We ran r²SCAN on Cl substituting for Ni at the Σ3 (112)[1-10] symmetric tilt grain boundary in CsCl-type NiAl (substituting on the most compressed Ni site, one solute atom per 0.80 nm²) (remark: not checked against measurements) and found that its solute segregation energy, referenced to a substitutional site in bulk NiAl (negative values favour segregation) is 0.35 eV.